First-principles data

A sheet of BaCa3Bi4S8F4 was studied in DFT-PBE (remark: doubtful: the cell and its end members may not have kept one structure), where its enthalpy of mixing from the two-dimensional end members CaBiS2F and BaBiS2F of the same structure type equals 11.71 meV/atom.